Ba2Sr2Cd4Si3Ge (I4mm), on the lattice of Ba2Sr2Mg4Si3Ge by HSE06 => theoretical bandgap 0.00 eV